DFT results

compound, case, functional, remark, "Sn 3d core-electron binding energy shift ΔCEBE referenced to defect-free bulk (initial-state model, mean of 2 atoms at a distance of 3.2 Å from the defect centre) [eV]", "Sn 3d core-electron binding energy shift ΔCEBE referenced to defect-free bulk (initial-state model, mean of 3 atoms at a distance of 3.7 Å from the defect centre) [eV]"
rutile stannic oxide, "yttrium-for-tin substitution, net charge -1 e", DFT-r2SCAN, "such values missed their lab check, which had only other elements", -0.56, -0.38